Formula  Space group  measured  Method  Result
LaNi2Ga2  I4/mmm  -  r2SCAN meta-GGA  interband ε2 (3 eV) 8.6; interband ε2 (5 eV) 7.1
Ca2CuTeO6  P2_1/c  -  r²SCAN+U  formation energy -2.12 eV per atom
Zr3Br4Cl2  P3m1  -  r²SCAN+rVV10  volume 24.3 Å³ per atom
Ca3GaGe2  Pnma  -  r2SCAN meta-GGA  field gradient Vzz (Ga) 1.50 ×10²¹ V/m²; field gradient's asymmetry (Ga) 0.47; quadrupole coupling size (Ga) 6.21 MHz; highest NQR line (Ga) 3.22 MHz
Sc4HfRh5  P4/mmm  -  r2SCAN meta-GGA  absorption of a small sphere in water (400 to 700 nm) 21 μm²/μm³; absorption of a small sphere in water (700 to 1350 nm) 6.8 μm²/μm³
YZrPd4Al2  P-6m2  -  r2SCAN meta-GGA  mean Bader basin volume (Y) 15.0 Å³; mean Bader basin volume (Zr) 14.2 Å³; mean Bader basin volume (Pd) 23.8 Å³; mean Bader basin volume (Al) 9.4 Å³
TlS  R-3m  optical gap = 1.0 eV (TlS II, α-NaFeO2 type, 298 K, metastable high-pressure phase, measured at ambient pressure; approximate, ±0.1 eV, optical absorption)  HSE06 hybrid DFT  calculated band gap 0.00 eV
Ca2Au3Bi  P6/mmm  -  r2SCAN meta-GGA  states at the Fermi level per eV per atom of its element (Ca 3d) 0.44; states at the Fermi level per eV per atom of its element (Au 5d) 0.073; states at the Fermi level per eV per atom of its element (Bi 6s) 0.024; states at the Fermi level per eV per atom of its element (Bi 6p) 0.66
Ir4Zn3Ga  I4/mmm  -  r2SCAN meta-GGA  electrons per atom (filled shells, Ga 4p) 2.5; band centre from the Fermi level (filled shells, Ga 4p) -4.53 eV
Ni6GeSe2  I4mm  -  r2SCAN meta-GGA  plasma frequency 2.33 eV; rms Fermi velocity 2.60 ×10⁵ m/s; resistivity times mean free path 25.8 ×10⁻¹⁶ Ω m²; lowest plasma frequency 0.95 eV; highest plasma frequency 2.77 eV; resistivity times mean free path along best axis 18.5 ×10⁻¹⁶ Ω m²
NiCoTeO6  P4_2nm  -  r²SCAN+U  elastic constant (C11) 254 GPa; elastic constant (C12) 160 GPa; elastic constant (C13) 137 GPa; elastic constant (C33) 407 GPa; elastic constant (C44) 105 GPa; elastic constant (C66) 181 GPa
Gd2Mo4O15  P-1  -  r2SCAN meta-GGA  elastic constant (C45) -0.9 GPa; elastic constant (C46) -3.5 GPa; elastic constant (C56) -0.1 GPa
Sr3MgBr8  C222  -  r²SCAN + SOC  r2SCAN gap with the coupling 5.06 eV
Ca2AlCrO5  Ima2  -  r2SCAN meta-GGA  mean spins with what they induce (Cr) 2.93 μB
NiRh4Zn3  Pmmm  -  r2SCAN meta-GGA  mean Bader basin volume (Ni) 10.4 Å³; mean Bader basin volume (Rh) 15.8 Å³; mean Bader basin volume (Zn) 10.3 Å³
CsHgAl2Cl8  R-3  -  HSE06 hybrid DFT  calculated band gap 1.17 eV
KCuIrBr6  C2  -  r²SCAN+rVV10  sizes of spin moments (with spin-orbit coupling, Cu) 0.47 μB; net spin moment (with spin-orbit coupling) 0.97 μB per formula unit
Mg2CuGa6  C2/m  -  r2SCAN meta-GGA  formation energy -0.06 eV per atom
K3Rh(C2O4)2Cl2·4H2O  C2/m  -  r2SCAN meta-GGA  quadrupole coupling size (Cl) 32.5 MHz; highest NQR line (Cl) 16.3 MHz
AlNb3(PO4)6  R3  -  HSE06 hybrid DFT  calculated least direct gap 4.54 eV; calculated band gap with spin-orbit coupling 4.49 eV
HfTi2Ni2Pd2As4  Pm  -  r2SCAN meta-GGA  calculated band gap with spin-orbit coupling 0.00 eV
ordered PbTe0.8Se0.2  I4/mmm  -  r²SCAN+rVV10  mean Bader basin volume (Pb) 27.4 Å³; mean Bader basin volume (Te) 40.0 Å³; mean Bader basin volume (Se) 35.1 Å³
Na3Y2RhO6  C2/m  -  r²SCAN shifted to the HSE06 gap  refractive index at 589 nm (perpendicular to the ab plane) 1.90; refractive index at 589 nm (along a) 2.04; refractive index at 589 nm (along b) 2.04
VCrPd  P4/nmm  -  r2SCAN meta-GGA  resistivity times mean free path along worst axis 70.3 ×10⁻¹⁶ Ω m²